Simulation summary

Within HSE06+D3(BJ), ordered SnS<sub>0.5</sub>Se<sub>1.5</sub> (space group Cm, No. 8) (Cm order with 46% unlike pairs) (remark: doubtful: it includes the strain energy of another functional's geometry) is found to have a configurational energy relative to the ordered Cm structure containing 50% unlike pairs of 0.226 meV per atom.